At the r²SCAN+rVV10 level, a gain peak (mostly the C-H stretch of CH3 bonded to Al and Hf; the lower in wavenumber of 2 such) in the infrared difference spectrum (after less before, reacting groups only, field normal to the surface, 20 cm-1 line width) of the step O-H* + AlMe3 → O-AlMe2* + CH4 on hydroxylated monoclinic HfO2(-111), with 2.3 terminal OH and 2.3 bridging OH per nm² (1.3 nm² cell) (remark: not checked against measurements; the product may have lower forms) shows an IR intensity increase ΔI per cell, as one line of the same peak height of 9.2 km/mol.

At the r²SCAN+rVV10 level, a gain peak (mostly the antisymmetric stretch of H bonded to two Si) in the infrared difference spectrum (after less before, reacting groups only, field normal to the surface, 20 cm-1 line width) of the step Cl* + H* → HCl(g) (with both atoms from the first of two neighbouring top atoms that aren't dimerised (SiH-Cl and SiH-H); each site atom also has an outer H) on (2×1) Si(001) with H termination everywhere else (slab model with a cell area of 2.4 nm²) (remark: not checked against measurements; the product may have lower forms) shows an IR intensity increase ΔI per cell, as one line of the same peak height of 7.1 km/mol.

At the r²SCAN+rVV10 level, a gain peak (mostly the Si-O stretch of O bonded to Hf and Si) in the infrared difference spectrum (after less before, reacting groups only, field normal to the surface, 20 cm-1 line width) of the step Hf-O-H* + Hf(NMe2)4 → Hf-O-Hf(NMe2)3* + HNMe2 (earlier: HfCl4 binds at O-H and loses Cl as HCl, then H2O replaces the grafted group's Cl with OH, releasing HCl (three times)) on α-cristobalite SiO$_{2}$(101) with a single-silanol density of 4.9 nm⁻² (slab model with a cell area of 1.6 nm²) (remark: not checked against measurements; the product may have lower forms) shows an IR intensity increase ΔI per cell, as one line of the same peak height of 24 km/mol.

According to r²SCAN+rVV10, a gain peak (mostly the N-H stretch of hydrogen-bonded NH bonded to two Si; the higher in wavenumber of 2 such) in the infrared difference spectrum (after less before, reacting groups only, field normal to the surface, 20 cm-1 line width) of the step N-H* + SiHCl3 → N-SiHCl2* + HCl on β-phase Si$_{3}$N$_{4}$ (0001) surface with areal densities of 6.0 NH$_{2}$/nm² and 6.0 NH/nm² (slab model with a cell area of 1.5 nm²) (remark: not checked against measurements; the product may have lower forms) has an IR intensity increase ΔI per cell, as one line of the same peak height of 19 km/mol.